{"formula": "Ag2Se (disilver selenide)", "sg": "Pnma, #62", "case": "(010) surface, t_film = 7.2 Å", "xc": "HISS+SOC", "calculated band gap [eV]": 0.95, "measured": "bulk Ag2Se (β): band gap = 0.07 eV"}